Simulation summary

1. GaAlO3 (#8), +2% biaxial strain in the (001) plane: PET-OMAD-S+D3(BJ) (machine-learned potential) atomic volume 10.1 Å3/atom
2. tantalum monoarsenide (TaAs) (#109), -1.5% biaxial strain in the (001) plane: SevenNet-0+D3(BJ) (machine-learned potential) lowest zone-center optical phonon frequency (negative if imaginary) 85.48 cm^-1